Calculated properties

monoclinic Y2Mo4O15 (space group P21/c, no. 14), H interstitial (H_i); r2SCAN with HSE06 band edges (remark: further charges may be stable); emission bandwidth at 300 K for hole capture by a center of charge 0 0.76 eV
beta-trisilicon tetranitride, Mg interstitial (Mg_i); DFT-HSE06 (remark: further charges may be stable); emission bandwidth at 300 K for hole capture by a center of charge +1 0.64 eV
aluminium arsenide, O atom occupying an As lattice site (O_As); DFT-HSE06; luminescence band width at 300 K for capture of an electron by the defect with charge +1 0.42 eV
tetragonal Mg2Zn3SeS4 (space group I-4m2, no. 119), S vacancy (V_S), Wyck. 4f, x/a = 0, y/b = 0.5, z/c = 0.05; r2SCAN with HSE06 band edges (remark: further charges may be stable); luminescence band width at 300 K for capture of an electron by the defect with charge +1 0.60 eV